Calculated properties

DFT (PBEsol) run on P21/c ZrO₂ with 3.12% of the cations replaced by Ca, charge-balanced by O vacancies at 1.56% site concentration, on a (001) polar-phase template at -1% epitaxial strain, in its own energetically favored orientation, one Zr₃₁CaO₆₃ quasirandom configuration (remark: not checked against measurements) finished: energy relative to the polar Pca21 film = -36.2 meV per formula unit
scalar-relativistic r2SCAN run on isolated system of one neutral lithium atom and one neutral calcium atom, lowest state found, E_int/Vnn, with Vnn the nuclear repulsion energy (remark: not checked against measurements) finished: screening function (0.07 Å apart) = 0.630, screening function (0.1 Å apart) = 0.535, screening function (0.125 Å apart) = 0.473, screening function (0.15 Å apart) = 0.423, screening function (0.2 Å apart) = 0.346, screening function (0.25 Å apart) = 0.285
HSE06-D3(BJ)//r2SCAN+rVV10 run on amorphous Al2O3 with 7.2 OH per nm², reaction O-[C2H6ClSi]* + MoO2Cl2 → O-MoO2Cl* + [C2H6ClSi]Cl at a full inhibitor layer of dichlorodimethylsilane (bound by SiMe2Cl2 + H* → SiC2H6Cl* + HCl; 3.6 per nm²), 1.11 nm² cell (remark: not checked against measurements; one patch of a glass that a learned potential made; the slab has a lower form) finished: transition-state energy (relative to the separated reactants) = 1.46 eV, activation barrier (from the adsorbed state) = 2.00 eV, reaction energy (from the separated reactants to the adsorbed products) = 0.90 eV, reaction energy (from the separated reactants to the separated products) = -0.12 eV
DFT (r2SCAN) run on low-density amorphous InGaZnO₄ (5.24 g/cm³), 24 Ga atoms, non-defective cell, melt-quench realization 2 (remark: such values missed their lab check; a learned potential made the glass) finished: mean size of the quadrupole coupling C_Q of ⁷¹Ga (over all) = 16.5 MHz, mean size of the quadrupole coupling C_Q of ⁷¹Ga (over the 20 bonded to 4 O) = 16.8 MHz, mean size of the quadrupole coupling C_Q of ⁷¹Ga (over the 4 bonded to 5 O) = 15.3 MHz
HSE06 ΔSCF on r2SCAN geometries run on bixbyite indium oxide in Ia3̄, No. 206, phosphorus replacing oxygen, charge +1, atom: P with 1 O at 1.70 Å and 3 In at 2.34 to 2.53 Å, part of the defect (remark: such values missed their lab check, which had only other elements) finished: core-level P 2p binding-energy shift (relative to P on In's site at charge +2) = -4.70 eV
r2SCAN+rVV10 run on aminated monoclinic HfO2(001), with 3.8 bridging NH2 and 3.8 bridging OH per nm², after replacing 3.8 NH2 per nm² by Cl, 1.05 nm² surface cell (remark: the starting surface has a lower form) finished: mean Bader charge (added Cl bonded to 1 Hf) = -0.70 e, mean Cl-Hf bond length (added Cl bonded to 1 Hf) = 2.461 Å
r2SCAN ΔSCF on r2SCAN+rVV10 geometries run on pristine W(110), C atom (bonded to 3 C and Ru; one of 2 alike) of intact adsorbed tricarbonyl(2,3-dimethylbutadiene)ruthenium, θ = 0.88 nm⁻² (remark: not checked against measurements; at best metastable, as a reacted form is lower; a charge-transfer final state, so the main line may lie higher) finished: core-level C 1s binding-energy shift (relative to C bonded to 3 C and Ru in gaseous Ru(dmbd)(CO)3, after adding the adsorbate-free surface's work function) = -1.15 eV, final-state (screening) part of the C 1s shift (relative to C bonded to 3 C and Ru in gaseous Ru(dmbd)(CO)3, after adding the adsorbate-free surface's work function) = -1.93 eV
scalar-relativistic r2SCAN run on isolated system of one neutral boron atom and one neutral cobalt atom, lowest-energy state found, separate α and β spatial orbitals finished: expectation value of S² (1.4 Å apart) = 2.05
HSE06-D3(BJ)//r2SCAN+rVV10 with a ωB97M-V cluster correction run on (2×1) phase of Cl-capped Si(001), reaction GeCl2(g) + Cl* → GeCl3* (insertion in a surface bond) at a surface Si atom, 2.36 nm² supercell (remark: not checked against measurements) finished: activation barrier (from the adsorbed state) = 1.11 eV, transition-state energy (relative to the separated reactants) = 0.71 eV, reverse barrier = 0.96 eV, overall barrier (largest rise from any state to a later one) = 1.11 eV
transition-state theory on HSE06-D3(BJ)//r2SCAN+rVV10 run on N-adatom 2×2 surface of GaN(0001), covered with H, reaction CH3(g) + H* → CH4(g) (abstraction by a radical) at a surface N adatom, 1.05 nm² surface cell (remark: r2SCAN+rVV10 missed its lab check on barriers; a higher saddle may lie on the way; an electron probably moves on adsorption; the barrier may be largely the molecule's release from another site; the surface has already gained unpaired spins) finished: log10 of the rate constant of crossing the barrier in s⁻¹ (from the adsorbed state, 700 °C) = 6.8, log10 of the rate constant of crossing the barrier in s⁻¹ (from the adsorbed state, 900 °C) = 8.0, log10 of the rate constant of crossing the barrier in s⁻¹ (from the adsorbed state, 1100 °C) = 8.8
ωB97M(2) with measured sublimation enthalpies run on reaction Ir(acac)(CO)2(g) + 3 (CH3)2NNH2(g) → Ir(s) + 3 CH3NCH2(g) + 3 HCN(g) + 4 CO(g) + 13/2 H2(g), acac: acetylacetonate (remark: the same calculation in ωB97M-V missed its lab check) finished: reaction enthalpy at 298 K = 7.33 eV
DFT (r2SCAN) run on polar orthorhombic (Pca21) HfO2 with Y on 6.25% of the cation sites and Nb on 6.25% of the cation sites, (001) film at 0% biaxial strain, one quasi-random Hf28Y2Nb2O64 cell (remark: not checked against measurements) finished: mean static permittivity (at fixed strain) = 23.0, static permittivity normal to the film (at fixed strain) = 23.5, mean optical permittivity = 4.79, static permittivity along the long axis a (at fixed strain) = 20.2, static permittivity along b (at fixed strain) = 25.3, static permittivity along the polar axis c (at fixed strain) = 23.5
DFT (r2SCAN) run on amorphous In-Zn mixed oxide with a molar In-to-Zn ratio of 2:1, In atom (bonded to 6 O; 3.93 Å from the defect) at interstitial H (charge +1; as a hydroxyl; nearest metals Zn at 2.4 Å, Zn at 2.5 Å, In at 2.6 Å, In at 2.7 Å and In at 2.9 Å) (remark: such values missed their lab check, which had only other elements; a learned potential made the glass) finished: quadrupole coupling C_Q of ¹¹⁵In = -212 MHz, field-gradient asymmetry η = 0.77
DFT (r2SCAN) run on CuAl in C2/m, No. 12, off-center N on Cu's site, Cu site, Wyckoff position 4i, nearest neighbor Al at 2.38 Å, β = 125° finished: relaxation volume (240-site supercell) = -0.2 Å³, distance from the defect atom to the nearest Al atom = 1.86 Å, displacement of the N defect atom from the center of its site = 1.30 Å, Bader charge of the N defect atom = -2.49 e
DFT (r2SCAN) run on Li atom dissolved interstitially in amorphous W₂N, largest interstitial voids as initial sites, relaxed, arithmetic mean over sites (remark: a learned potential made the glass) finished: Bader charge of Li (at the easiest hop's saddle) = 0.84 e, Bader volume of Li (at the easiest hop's saddle) = 2.5 Å³, magnetic moment of Li (at the easiest hop's saddle) = 0.0 μB, distance from Li to its nearest atom (at the easiest hop's saddle) = 1.79 Å
r2SCAN + defect scattering theory run on rhodium silicide in Pnma, No. 62, off-center N on Si's site (remark: not checked against measurements; only the initial slope, as a whole at.% may add far less) finished: residual resistivity in the dilute limit (averaged over directions) = 177 μΩ cm per at.%, residual resistivity in the dilute limit (along a) = 398 μΩ cm per at.%, residual resistivity in the dilute limit (along b) = 29.3 μΩ cm per at.%, residual resistivity in the dilute limit (along c) = 104 μΩ cm per at.%
PBE0-D3(BJ)//ωB97X-D3(BJ) run on gas-phase dissociative electron attachment e⁻ + MoEt → Mo⁻ + C2H5 (remark: not checked against measurements) finished: thermochemical threshold energy at 0 K = 1.47 eV
HSE06 on r2SCAN geometries run on amorphous Ga2O3, Ga atom (bonded to 5 O at 1.89 to 2.02 Å), defect-free, quenched sample 1 (remark: such values missed their lab check; a learned potential made the glass) finished: quadrupole coupling C_Q of ⁷¹Ga = 18.9 MHz
DFT (PBEsol) run on nickel monosilicide in Pnma, No. 62, manganese replacing nickel finished: local magnetic moment of the Mn defect atom along the cell's = 0.70 μB
scalar-relativistic r2SCAN run on an isolated pair of neutral Li and Pd atoms, lowest electronic state found, spin-unrestricted finished: net number of unpaired spins (0.8 Å apart) = 1, net number of unpaired spins (0.9 Å apart) = 1, net number of unpaired spins (1 Å apart) = 1, net number of unpaired spins (1.1 Å apart) = 1, net number of unpaired spins (1.2 Å apart) = 1, net number of unpaired spins (1.3 Å apart) = 1
r2SCAN ΔSCF on r2SCAN+rVV10 geometries run on α-cristobalite SiO2(101) with 2.4 OSiMe3 and 2.4 OH per nm², C atom (bonded to 2 H, C and Al; C-C 1.53 Å, C-Al 1.98 Å) of intact adsorbed AlEt3, coverage 0.61 per nm² (remark: its lab check passed, but had no case like this; one of several forms of this termination) finished: core-level C 1s binding energy (from the vacuum level of the adsorbate-free surface, calibrated to one measured line) = 287.89 eV
r2SCAN+rVV10 run on O/Ru(101̄0) with 4.4 O atoms nm⁻² adsorbed on the originally clean surface, reaction O(g) → O(surface), 0.92 nm² surface cell (remark: this method missed its lab check; r2SCAN+rVV10's magnetism here may be an artefact) finished: mean reaction energy (from zero up to this coverage) = -5.81 eV
DLPNO-CCSD(T)/CBS//B3LYP-D4 plus ωB97M-V/SMD solvation run on aqueous cleavage of the Al-F bond of AlF2(H2O)3-F by F⁻, plus 3 explicit H2O, etchant conc. 1 M, route beginning with attachment of the incoming group to the metal (remark: this method missed its lab check; the change with temperature is unreliable; ωB97M-V's barriers on metals are below measured ones) finished: log10 of the Eyring rate per bond in s⁻¹ (80 °C, 1 mol/L of etchant) = 5.2
LAK with a full core hole on r2SCAN geometries run on a-InGaZnO (In:Ga:Zn = 4:2:3), O atom (neighbours In at 2.08 Å (which has 5 O), In at 2.11 Å (6 O), In at 2.15 Å (5 O)), undefected host, quenched structure no. 2, broadening width 1 eV, energies corrected to reproduce the experimental peak in ZnO (remark: such values missed their lab check; a learned potential made the glass) finished: onset of the O K-edge absorption (where the cross-section reaches 0.25 Mb) = 531.05 eV, centroid of the O K-edge absorption (over 528 to 548 eV) = 538.41 eV, peak energy of the O K-edge absorption (1st of 4 peaks) = 532.5 eV, peak energy of the O K-edge absorption (2nd of 4 peaks) = 535.2 eV, peak energy of the O K-edge absorption (3rd of 4 peaks) = 539.5 eV, peak energy of the O K-edge absorption (4th of 4 peaks) = 545.1 eV
ωB97M-V//ωB97X-D3(BJ) run on gaseous GeCl3(OCH2CF3), name: trichloro(2,2,2-trifluoroethoxy)germane finished: O 2p share of the orbital emptied by vertical ionization = 60 %, Cl 3p share of the orbital emptied by vertical ionization = 16 %, C 2p share of the orbital emptied by vertical ionization = 9 %, F 2p share of the orbital emptied by vertical ionization = 7 %, H 1s share of the orbital emptied by vertical ionization = 4 %, root-mean-square radius of the orbital emptied by vertical ionization = 1.9 Å
r2SCAN+rVV10 run on antipolar orthorhombic (Pbca) Hf0.5Zr0.5O2 with Al on 3.12% of the cation sites and Ta on 3.12% of the cation sites, stress-free, one quasi-random Hf15Zr15AlTaO64 cell finished: effective coordination number of Ta = 6.7, mean bond length of Ta = 2.047 Å, effective coordination number of O = 3.4, mean bond length of O = 2.129 Å
hybrid DFT (HSE06) run on rutile titanium dioxide in P4₂/mnm, No. 136, hydrogen replacing oxygen (remark: this method missed its lab check on levels) finished: zero phonon line (hole capture at charge 0) = 3.11 eV, relaxation energy (hole capture at charge 0) = 0.95 eV, mean phonon energy (hole capture at charge 0) = 85 meV, lower bound on the Huang Rhys factor (hole capture at charge 0) = 11.2, classical barrier to nonradiative capture (hole capture at charge 0) = 1.24 eV, emission peak if radiative (hole capture at charge 0) = 2.17 eV
rev-vdW-DF2 run on the reaction Ti(N(CH3)2)2Cl2* + Al(C2H5)2* → Ti(N(CH3)2)2Cl* + Al(C2H5)2Cl* on Al-terminated Al3Ti(110) (remark: this method puts whole depositions too far uphill) finished: reaction energy (each species adsorbed separately) = 0.14 eV
transition-state theory on rev-vdW-DF2//r2SCAN+rVV10 (no better than guessing on published processes) run on bare (100)-oriented TiN relative to amorphous Si₃N₄ with surface group densities of 4.3 nm⁻² for NH₂ and 4.3 nm⁻² for NH, initial uptake of tricarbonyl(trimethylenemethane)ruthenium after the inhibitor bis(dimethylamino)dimethylsilane (100 Pa; a layer with a one-molecule gap in each cell wherever it stays), p_precursor = 10 Pa (remark: this method missed its lab check on sticking probabilities; first steps on ideal surfaces, not a film's selectivity; one patch of a glass that a learned potential made; the limits are for a further step that takes 1 s or no time; the slab has a lower form; this approach missed its lab check on selectivity) finished: lower limit of log10 of the uptake rate on TiN(100) over that on Si3N4 (150 °C) = 3.8, lower limit of log10 of the uptake rate on TiN(100) over that on Si3N4 (250 °C) = 0.6, lower limit of log10 of the uptake rate on TiN(100) over that on Si3N4 (350 °C) = -1.6, upper limit of log10 of the uptake rate on TiN(100) over that on Si3N4 (150 °C) = 13.7, upper limit of log10 of the uptake rate on TiN(100) over that on Si3N4 (250 °C) = 12.0, upper limit of log10 of the uptake rate on TiN(100) over that on Si3N4 (350 °C) = 9.7
rev-vdW-DF2 run on Ir_3 on unpassivated Ge(100) p(2×2) (buckled-dimer reconstruction), most stable structure found, including reactions with the surface (remark: the same calculation in r2SCAN+rVV10 missed its lab check; may include a change of the surface itself; an atom lies within the surface; it reacts with the surface, and a lower structure may well be missing) finished: binding energy per atom against isolated adatoms (positive if bound) = 1.48 eV, energy per atom relative to the bulk metal = 0.15 eV, binding energy per atom against free atoms (positive if bound) = 7.56 eV
ωB97M-V//PBE0-D3(BJ) run on gas-phase reaction Al(CH3CH(CH2)CH3)2I → Al(CH3CH(CH2)CH3)(CH3)I + CH3CHCH2 (remark: not checked against measurements) finished: reaction enthalpy at 298 K = 81.8 kJ/mol
ωB97X-D3(BJ) run on gaseous GaMe⁺, doublet, cation of: methylgallium finished: Ga-C distance = 2.074 Å